LDA (VWN) gives Mo2SSe2Te (P3m1) (P3m1 order with 4% unlike pairs) (remark: doubtful: it includes the strain energy of another functional's geometry) an energy difference ΔE with respect to the P3m1 arrangement having 31% dissimilar-atom pairs of -2.250 meV atom⁻¹.